First-principles data

[scalar-relativistic r²SCAN] Ti + Ta system (two neutral atoms in free space), lowest electronic state found, spin-unrestricted: net number of unpaired spins at a separation of 0.7 Å = 1, net number of unpaired spins at a separation of 0.8 Å = 1, net number of unpaired spins at a separation of 0.9 Å = 1, net number of unpaired spins at a separation of 1 Å = 1, net number of unpaired spins at a separation of 1.1 Å = 1, net number of unpaired spins at a separation of 1.2 Å = 1
[ωB97M-V/C-PCM//B3LYP-D4] aqueous GeH2(SiH3)-SiH3 + NH2O⁻ reaction (Ge–Si cleavage, SiGe cluster model), 3 further explicit waters, etchant at 1 mol/L, direct path with no adduct (remark: this method missed its lab check; ωB97M-V's barriers for Ge and SiGe are far above those from measured etch rates): maximum Gibbs energy rise from the reactants or any minimum to a later transition state at 25 °C = 117.2 kJ/mol, log10 of the reaction rate per bond in 1/s from the Eyring equation at 25 °C with 1 M etchant = -7.7
[rev-vdW-DF2//r²SCAN+rVV10] S-substituted amorphous InGaZnO4 (6.0 O/nm² replaced, initially bare surface), reaction O(surface) + 1/2 S2(g) → S(surface) + 1/2 O2(g), 1.16 nm² cell (remark: not checked against measurements; a rebuilt layer, which a real surface needn't reach; one patch of a glass that a learned potential made): mean reaction energy between zero coverage and this coverage = 0.63 eV
[ωB97X-D3(BJ)] gaseous GaHCl2⁻, doublet, anion of: dichlorohydridogallium: harmonic wavenumber of normal mode 1 of 6 in order of increasing frequency = 116 cm⁻¹, harmonic wavenumber of normal mode 2 of 6 in order of increasing frequency = 313 cm⁻¹, harmonic wavenumber of normal mode 3 of 6 in order of increasing frequency = 314 cm⁻¹, harmonic wavenumber of normal mode 4 of 6 in order of increasing frequency = 532 cm⁻¹, harmonic wavenumber of normal mode 5 of 6 in order of increasing frequency = 561 cm⁻¹, harmonic wavenumber of normal mode 6 of 6 in order of increasing frequency = 1744 cm⁻¹
[DFT-LDA] Ruddlesden-Popper phase Sr2SnO4, stress-free, space group P42/ncm, the ideal Ruddlesden-Popper cell's axes a ≤ b (remark: the same calculation in PBEsol on the r2SCAN+rVV10 structure missed its lab check): clamped-ion permittivity ε_∞,a = 3.96, high-frequency dielectric constant along b = 3.96, ε_∞ (E ∥ c) = 3.96
[transition-state theory on r²SCAN+rVV10] amorphous SiOCN with 11% H (modelled as Si40O40N18C10H14), reaction Si-N + H2 → Si-H + H-N of one molecule with one Si-N bond, at one 1.73 Å bond picked as typical, with the attacked Si bonded to 2 O, 1 N and 1 C, and the leaving N to 3 Si at angles of 116° and 118° to the bond (remark: not checked against measurements; the glass is a bond-switching model; the attacked bond doesn't fully break; no tunnelling or back reaction): log10 of the pre-exponential factor in s⁻¹ at 900 °C, including the zero-point contribution = 8.8
[ωB97M-V//ωB97X-D3(BJ)] Br atom elimination from CFBrI upon gas-phase electron capture to leave the CFI⁻ anion (remark: not checked against measurements): thermochemical threshold E_th(0 K) = 0.38 eV
[optB88-vdW//rev-vdW-DF2] the reaction SiHF2* → SiF2* + H* on Co/Si-terminated CoSi(100) (remark: not checked against measurements): reaction energy at infinite separation of the adsorbed species = 0.12 eV
[r²SCAN with half a core hole] a-InGaZnO (In:Ga:Zn = 2:1:2), O atom (neighbours Ga at 1.82 Å (which has 4 O), Zn at 2.01 Å (4 O), In at 2.08 Å (4 O); 2.77 Å from the defect) at an O vacancy (charge +2; the missing O was bonded to 1 Ga and 3 Zn; nearest metals Ga at 2.1 Å, Zn at 2.2 Å, Zn at 2.3 Å, Zn at 2.7 Å and Zn at 3.2 Å), 1 eV broadening, energy scale calibrated to ZnO's measured peak (remark: such values missed their lab check; a learned potential made the glass; includes a lasting rearrangement of the glass): O K-edge XANES onset energy at σ = 0.25 Mb = 531.17 eV, centre of gravity of the oxygen K-edge X-ray absorption spectrum over 528–548 eV = 538.72 eV, O K-edge XAS peak position (1st of 3 peaks) = 534.2 eV, energy of the 2nd of 3 peaks in the O K-edge XANES = 537.6 eV, energy of the 3rd of 3 absorption maxima at the oxygen K edge = 543.2 eV
[transition-state theory on r²SCAN+rVV10] amorphous Si3N4 with 4.3×10¹⁴ cm⁻² NH2 and 4.3×10¹⁴ cm⁻² NH, MoO2Cl2 adsorbed on a full inhibitor layer of pinacolborane (bound by HBpin + H* → BC6H12O2* + H2; 1.7 per nm²), less one molecule per cell,, 1.16 nm² cell, gas at 10 Pa (remark: not checked against measurements; one patch of a glass that a learned potential made; the slab has a lower form; with estimated vibrations): base-10 logarithm of the equilibrium fractional coverage of the intact adsorbate at 400 °C, without reactions = -2.1
[ωB97M-V//ωB97X-D3(BJ)] gas-phase abstraction pathway from AlF3 + SiCl3 to AlF2 + SiCl3F: reaction enthalpy ΔH_r (298 K) = -0.5 kJ/mol, Gibbs free energy change for the reaction at 100 °C and 1 bar = -0.3 kJ/mol, Gibbs free energy change for the reaction at 200 °C and 1 bar = -0.2 kJ/mol, Gibbs free energy change for the reaction at 300 °C and 1 bar = -0.1 kJ/mol, Gibbs free energy change for the reaction at 400 °C and 1 bar = 0.0 kJ/mol
[HSE06 (relaxed in HSE06)] O_i defect in amorphous In-Ga-Zn oxide, cation ratio In:Ga:Zn = 3:1:2, at a site where it rests at charge 0 as a peroxide ion, with O bonded to In at 2.12 Å, In at 2.20 Å, and O bonded to Zn at 2.03 Å, In at 2.19 Å, In at 2.27 Å (remark: a learned potential made the glass; not checked against measurements, and a related check on crystals missed; the RPA puts such levels lower in energy; one site in one model): (0/2-) defect level below the bottom of the conduction band = 0.79 eV
[scalar-relativistic r²SCAN] N + Ru system (two neutral atoms in free space), lowest electronic state found, relative to the separate atoms (remark: not checked against measurements): two-body interaction energy at 1 Å separation = 27.24 eV, two-body interaction energy at 1.1 Å separation = 12.13 eV, two-body interaction energy at 1.2 Å separation = 3.537 eV, two-body interaction energy at 1.3 Å separation = -1.223 eV, two-body interaction energy at 1.4 Å separation = -3.631 eV
[CCSD(T)//ωB97X-D3(BJ)] electron-impact ion-pair formation from gas-phase Ge(OH)4 yielding Ge(OH)3⁺ and OH⁻ (remark: not checked against measurements): thermochemical threshold E_th(0 K) = 10.45 eV
[LAK + Boltzmann transport] bcc Mo(111) surface with one Cl adatom per surface cell, 155 Å² surface cell (remark: the same calculation in r2SCAN missed its lab check): drift-momentum loss fraction 1 − p on electron scattering (specular = 0) = 0.957, thickness-normalized surface resistivity contribution, Δρ·t per surface, thick film = 11.37 μΩ cm nm, diffuse scattering cross-section per defect, σ_diff = 1.3 Å², ρt (defective) − ρt (clean), scaled to an areal defect density of 1 nm⁻² = 0.15 μΩ cm nm
[ωB97X-D3(BJ)] gaseous Te(NMe2)2⁺, doublet, cation of: bis(dimethylamido)tellurium: zero-point energy E_ZP = 4.490 eV
[rev-vdW-DF2] reaction chain-C6* → 2 CCC* on Al/Co-terminated CoAl(110), chain-C6: a chain of bare carbon atoms: carbon–carbon distance in the transition structure (bond being broken) = 2.06 Å, imaginary frequency of the transition state (magnitude, rigid slab) = 388 cm⁻¹, q_ads(TS), net Bader charge = -3.25 e, ΔZPE‡ (forward) = -0.06 eV
[r²SCAN] Mo2CoB2 in Immm (remark: not checked against measurements): Sharvin conductance per unit area through the (111) plane = 0.732 ×10¹⁵ S/m², ballistic conductance per area, mean over all planes = 0.715 ×10¹⁵ S/m²
[r²SCAN-D4//ωB97X-D3(BJ)] gas-phase dissociative ionization e⁻ + SiHMeCl2 → SiMeCl2⁺ + H + 2 e⁻ (remark: not checked against measurements): thermochemical threshold E_th(0 K) = 11.07 eV
[LAK on r²SCAN geometries] a-InGaZnO (In:Ga:Zn = 5:1:3), O atom (bonded to 4 In; 2.93 Å from the defect) at an O vacancy holding one H (charge +1; as H on metal; the missing O was bonded to 3 In and 1 Zn; nearest metals In at 2.0 Å, In at 2.2 Å, Zn at 2.2 Å, In at 2.7 Å and In at 3.5 Å) (remark: such values missed their lab check; a learned potential made the glass): oxygen-17 quadrupolar coupling C_Q = 2.96 MHz
[r²SCAN+rVV10] perovskite SrTiO3 with 4 Hf for Ti in 8 formula units, one quasi-random cell, stress-free (remark: not checked against measurements): E − 0.5 E(perovskite SrTiO3) − 0.5 E(perovskite SrHfO3) = 78.5 meV per formula unit
[LAK on r²SCAN geometries] a-InZnO (In:Zn = 1:5), O atom (bonded to 4 Zn; 3.46 Å from the defect) at an O vacancy (charge +2; the missing O was bonded to 2 In and 2 Zn; nearest metals In at 1.8 Å, Zn at 2.2 Å, Zn at 2.5 Å, In at 2.9 Å and Zn at 3.2 Å) (remark: such values missed their lab check; a learned potential made the glass): oxygen-17 quadrupolar coupling C_Q = -2.90 MHz
[r²SCAN] N on O's site in amorphous In-Ga-Zn oxide (In:Ga:Zn = 1:3:2), at an O site originally bonded to Ga at 1.87 Å, In at 2.07 Å, In at 2.07 Å (remark: a learned potential made the glass; not checked against measurements, and a related check on crystals missed; the RPA puts such levels lower in energy; one site in one model): (+/-) defect level below the bottom of the conduction band = 1.04 eV
[RPBE//rev-vdW-DF2] splitting of Ta(CH3)Cl2* into TaCl2* and CH3* on the TaSi2(10-12) surface with silicon as the outermost layer (remark: the surface itself rearranges): barrier height from the adsorbed reactant to the transition state = 0.58 eV
[GGA-PBEsol] Rh in Fm-3m, adsorbed atomic O on the (111) surface, unreconstructed, with the B step (close-packed, with a triangular microfacet), on the vicinal (332) surface with terraces 12.3 Å wide, one O per 8.0 Å of step, with O at the step, in an hcp hollow, bonded to 2 Rh of the terrace and 1 Rh of the step's edge (remark: not checked against measurements; on a coarse k-mesh; may be a saddle): site energy referenced to the most favourable position at the step = 0.31 eV
[DD-r²SCAN] low quartz (SiO2), gold on the silicon site, net spin 1 μB at charge 0 and 0 μB at charge -1 (remark: such values missed their lab check): vertical photoluminescence energy for electron capture at charge 0 = 5.92 eV, vertical absorption energy for exciting an electron from the defect at charge -1 to the conduction band = 8.09 eV, E_em^vert (h⁺ capture, initial q = -1) = 2.49 eV, vertical hole photoionization energy of the defect in charge state 0 = 4.66 eV
[rev-vdW-DF2] SiH4/Cu(100), clean surface, coverage 0.99 per nm², intact (remark: at best metastable, as a reacted form is lower in r2SCAN+rVV10): minimum Si-Cu distance between adsorbate Si and surface Cu = 2.42 Å
[GGA-PBEsol] Nb in Im-3m, 1/2⟨111⟩ edge dislocation with an F interstitial, Burgers vector 1/2⟨111⟩, line along ⟨112⟩, glide plane (110), one defect per 8.0 Å of line: shortest interatomic distance to F at the core = 2.15 Å, Löwdin charge on F at the dislocation core = -0.38 e, separation between the most favourable binding site and the centre of the dislocation core = 2.0 Å, Voronoi excess volume of its most favourable core site before segregation = 4.4 %
[ωB97M-V//ωB97X-D3(BJ)] gaseous ScCp3, name: tris(cyclopentadienyl)scandium: Sc 3d weight in the excess-electron MO of the relaxed anion = 66 %, C 2p weight in the excess-electron MO of the relaxed anion = 10 %, Sc 4s weight in the excess-electron MO of the relaxed anion = 9 %, fraction of the relaxed anion's excess-electron orbital outside the occupied free-atom shells = 14 %, root-mean-square (RMS) radius of the orbital occupied by the extra electron in the geometry-optimized anion = 1.7 Å
[LAK on r²SCAN geometries] a-InGaZnO (In:Ga:Zn = 2:3:1), Zn atom (bonded to 4 O at 1.97 to 2.05 Å), defect-free, quenched sample 2 (remark: such values missed their lab check; a learned potential made the glass): nuclear quadrupole coupling constant C_Q of ⁶⁷Zn = -8.6 MHz
[PBE0-D3(BJ)//ωB97X-D3(BJ)] gas-phase ion-pair formation e⁻ + ZnMe(iPr) → Zn(iPr)⁺ + CH3⁻ + e⁻ (remark: not checked against measurements): thermochemical threshold E_th(0 K) = 9.71 eV
[RPBE] Mo2N (fcc metal with ordered N in half of its octahedral holes)(001) / bcc W(110) junction, listed from the bottom up, matched at 3:8 surface cells, strained by up to 2.7%, each crystal's close-packed rows turned from the last one's by 8° (remark: the same calculation in r2SCAN missed its lab check; an idealized interface): work of adhesion between Mo2N (bottom) and W (top) = 3.40 J/m2